Simulation summary

| formula | system | functional | Ir IAO atomic charge [e] | intrinsic atomic orbital charge on the 5-aminotetrazolate ligand [e] | average IAO charge per water ligand [e] | hydroxo ligand charge q(OH) from IAO population analysis [e] | q_IAO(most positive H) [e] |
|---|---|---|---|---|---|---|---|
| [Ir(CH₃N₅)(OH)(H₂O)₄]2+ in water | octahedral, singlet, ligand bound by 1 ring N, protonated at ring N; ligand, in any protonation state: 5-aminotetrazolate | ωB97M-V/SMD//B3LYP-D4 with no outer waters | 1.32 | 0.29 | 0.22 | -0.51 | 0.452 |